Simulation summary

## ZnAl2B28 [P1]
r2SCAN + SOC results
remark: The undoped crystal's own electrons and holes change the coefficient by 10 μV/K or more up to 10¹⁹ per cm³ at 900 K, and the second set's often at heavier doping and lower temperature too. Those values hang on the gap, and on giving electrons and holes the same relaxation time. r2SCAN usually makes a gap too narrow. HSE06 gives these bands a gap of 1.27 eV
undoped Seebeck coefficient (900 K): -32 μV/K

## TaPtS5 [Cmcm]
r2SCAN + SOC results
remark: The undoped crystal's own electrons and holes change the coefficient by 10 μV/K or more up to 10²⁰ per cm³ at 300 K, up to 10²¹ at 600 K and up to 10²¹ at 900 K, and the second set's often at heavier doping and lower temperature too. Those values hang on the overlap, and on giving electrons and holes the same relaxation time. r2SCAN can close a real gap. HSE06 gives these bands no gap
undoped Seebeck coefficient (c, 300 K): 8 μV/K
undoped Seebeck coefficient (c, 600 K): 10 μV/K
undoped Seebeck coefficient (c, 900 K): 6 μV/K

## Ba2Mg2Sb3 [C2/m]
r2SCAN + SOC results
remark: The undoped crystal's own electrons and holes change the coefficient by 10 μV/K or more up to 10¹⁸ per cm³ at 600 K and up to 10¹⁹ at 900 K, and the second set's often at heavier doping and lower temperature too. Those values hang on the gap, and on giving electrons and holes the same relaxation time. r2SCAN usually makes a gap too narrow. HSE06 gives these bands a gap of 0.68 eV
undoped Seebeck coefficient (second, 900 K): -26 μV/K

## BaAl2Si2 [Cmcm]
r2SCAN + SOC results
remark: The undoped crystal's own electrons and holes change the coefficient by 10 μV/K or more up to 10²¹ per cm³ at 300 K, up to 10²¹ at 600 K and up to 10²¹ at 900 K, and the second set's often at heavier doping and lower temperature too. Those values, of which some even have their sign reversed, hang on the overlap, and on giving electrons and holes the same relaxation time. r2SCAN can close a real gap
undoped Seebeck coefficient (300 K): -6 μV/K
undoped Seebeck coefficient (900 K): -4 μV/K

## As2SeS2 [P21/c]
r2SCAN + SOC results
remark: The undoped crystal's own electrons and holes change the coefficient by 10 μV/K or more up to 10¹⁸ per cm³ at 900 K, and the second set's often at heavier doping and lower temperature too. Those values hang on the gap, and on giving electrons and holes the same relaxation time. r2SCAN usually makes a gap too narrow. HSE06 gives these bands a gap of 1.80 eV
undoped Seebeck coefficient (second, 900 K): -45 μV/K
undoped Seebeck coefficient (third, 600 K): 67 μV/K
undoped Seebeck coefficient (third, 900 K): 22 μV/K

## hP12-WB2 [P63/mmc]
r2SCAN + SOC results
remark: The undoped crystal's own electrons and holes change the coefficient by 10 μV/K or more up to 10²¹ per cm³ at 300 K, up to 10²¹ at 600 K and up to 10²¹ at 900 K, and the second set's often at heavier doping and lower temperature too. Those values, of which some even have their sign reversed, hang on the overlap, and on giving electrons and holes the same relaxation time. r2SCAN can close a real gap
undoped Seebeck coefficient (300 K): -3 μV/K

## BaLaAgSeS2 [Cmcm]
r2SCAN + SOC results
undoped Seebeck coefficient (900 K): -418 μV/K

## BaCaSi [P4/nmm]
r2SCAN + SOC results
remark: The undoped crystal's own electrons and holes change the coefficient by 10 μV/K or more up to 10¹⁸ per cm³ at 300 K, up to 10²⁰ at 600 K and up to 10²⁰ at 900 K, and the second set's often at heavier doping and lower temperature too. Those values, of which some even have their sign reversed, hang on the gap, and on giving electrons and holes the same relaxation time. r2SCAN usually makes a gap too narrow. HSE06 gives these bands a gap of 0.44 eV
undoped Seebeck coefficient (c, 300 K): -13 μV/K

## WSe2 [P-6m2]
r2SCAN + SOC results
remark: The undoped crystal's own electrons and holes change the coefficient by 10 μV/K or more up to 10¹⁸ per cm³ at 900 K, and the second set's often at heavier doping and lower temperature too. Those values hang on the gap, and on giving electrons and holes the same relaxation time. r2SCAN usually makes a gap too narrow. HSE06 gives these bands a gap of 1.46 eV
undoped Seebeck coefficient (c, 600 K): -709 μV/K
undoped Seebeck coefficient (c, 900 K): -500 μV/K

## Sr3Si2As4 [C2/c]
HSE06 + SOC results
undoped Seebeck coefficient (third, 900 K): 84 μV/K

## PtN2S2 [C2/m]
r2SCAN + SOC results
undoped Seebeck coefficient (best conducting, 900 K): -652 μV/K
undoped Seebeck coefficient (second, 900 K): -617 μV/K
undoped Seebeck coefficient (third, 900 K): -781 μV/K

## disodium diselenide (Na2Se2) [P63/mmc]
HSE06 + SOC results
undoped Seebeck coefficient (600 K): -624 μV/K

## ZrS3 [Cmcm]
r2SCAN + SOC results
remark: The undoped crystal's own electrons and holes change the coefficient by 10 μV/K or more up to 10¹⁸ per cm³ at 900 K, and the second set's often at heavier doping and lower temperature too. Those values hang on the gap, and on giving electrons and holes the same relaxation time. r2SCAN usually makes a gap too narrow. HSE06 gives these bands a gap of 1.82 eV
undoped Seebeck coefficient (600 K): -505 μV/K

## Ca6Ge2NF [Fm-3m]
HSE06 + SOC results
undoped Seebeck coefficient (300 K): -23 μV/K

## Ba3Si2As4 [C2/c]
HSE06 + SOC results
undoped Seebeck coefficient (600 K): -701 μV/K

## SrPt4P6 [C2/c]
HSE06 + SOC results
undoped Seebeck coefficient (second, 900 K): -6 μV/K
undoped Seebeck coefficient (third, 900 K): -11 μV/K

## ScAl3C3 [P63/mmc]
HSE06 + SOC results
undoped Seebeck coefficient (900 K): -58 μV/K

## ordered SnSe0.5S0.5 [Pmn21]
HSE06 + SOC results
undoped Seebeck coefficient (a, 600 K): -5 μV/K

## TaNiP2 [Pnma]
r2SCAN + SOC results
remark: The undoped crystal's own electrons and holes change the coefficient by 10 μV/K or more up to 10²¹ per cm³ at 300 K, up to 10²¹ at 600 K and up to 10²¹ at 900 K, and the second set's often at heavier doping and lower temperature too. Those values hang on the overlap, and on giving electrons and holes the same relaxation time. r2SCAN can close a real gap
undoped Seebeck coefficient (300 K): 9 μV/K
undoped Seebeck coefficient (600 K): 8 μV/K
undoped Seebeck coefficient (900 K): 5 μV/K

## AgCu2VSe4 [P-42m]
HSE06 + SOC results
undoped Seebeck coefficient (a, 900 K): 600 μV/K
undoped Seebeck coefficient (c, 900 K): 837 μV/K

## Li2AgSn2 [I41/amd]
r2SCAN + SOC results
remark: The undoped crystal's own electrons and holes change the coefficient by 10 μV/K or more up to 10²¹ per cm³ at 300 K, up to 10²¹ at 600 K and up to 10²¹ at 900 K, and the second set's often at heavier doping and lower temperature too. Those values hang on the overlap, and on giving electrons and holes the same relaxation time. r2SCAN can close a real gap
undoped Seebeck coefficient (300 K): 6 μV/K